Computed values

According to DFT-r2SCAN, AlGeO₃ (P-31m) has a G-modulus of 77 GPa and an elastic modulus (E) of 197 GPa.

At the r2SCAN+rVV10 level, Ba₂S₃ (C2/m) shows a G-modulus of 13 GPa and an elastic modulus (E) of 36 GPa.

At the DFT-r2SCAN level, Hf₅MnRu₄ (P4/mmm) shows an E_form of -0.71 eV atom⁻¹.

According to DFT-r2SCAN, BeGeN₂ (Pna2₁) has an E_form of -0.76 eV atom⁻¹.

At the r2SCAN+U level, CuMnVO4 (Cmcm) shows a G-modulus of 43 GPa and an elastic modulus (E) of 116 GPa.

At the DFT-r2SCAN level, CoRh (P4/mmm) shows a largest local moment of 2.25 μB, a spontaneous magnetization of 1.39 T, a magnitude of the spin polarisation P at the Fermi energy of 54 % and a ferromagnetic stabilization energy relative to the lowest competing magnetic order of 87 meV per magnetic atom.

According to DFT (HSE06), Li₂FeF₅ (C2/c) has a HSE06 band gap before the G0W0 quasiparticle correction of 4.96 eV.

According to DFT-HSE06, CoAl₂O₄ (cobalt aluminate) (Fd-3m) has a modulus of elasticity (HSE06) of 263 GPa, a modulus of rigidity from HSE06 of 102 GPa and a volumetric elastic modulus of 212.4 GPa. As measured, CoAl2O4 (Fd-3m) has a Young's modulus of 285 GPa (ceramic, 298 K, extrapolated to zero porosity).